First-principles data

KPu2I6 [P-31m] by r2SCAN+U => volume 49 Å³ per atom
Y2MnNi3Ga4 [P-4m2] by r²SCAN => nearest neighbours (Ni–Ga) 2.35 Å, nearest neighbours (Mn–Ga) 2.50 Å, nearest neighbours (Y–Ni) 3.05 Å
MgHfPt$_2$ [P4/mmm, tetragonal] by r²SCAN => colour CIELAB (L*) 78, colour CIELAB (a*) 1, colour CIELAB (b*) 14, colour CIELAB (C*) 14
La$_2$NiSiN [P2$_1$/m, monoclinic] by r²SCAN => field gradient Vzz (N) -0.50 ×10²¹ V/m², field gradient's asymmetry (N) 0.81, quadrupole coupling size (N) 0.245 MHz, highest NQR line (N) 0.233 MHz
C$_2$H$_6$AlF$_4$N$_5$ [Fdd2, orthorhombic] by r2SCAN+rVV10 => energy of formation -1.2 eV per atom
bastnaesite cerium carbonate fluoride by HSE => sizes of the largest moments within atomic spheres (Ce) 0.95 μB
Fr3BeH5 [I4/mcm] by HSE => computed least direct gap 3.41 eV, computed band gap with spin-orbit coupling 3.33 eV, computed least direct gap with spin-orbit coupling 3.38 eV
CsTaV$_2$O$_8$ [P2$_1$/m, monoclinic] by r²SCAN => electrons per atom (filled shells, O 2p) 4.8, band centre from the valence band top (filled shells, O 2p) -2.02 eV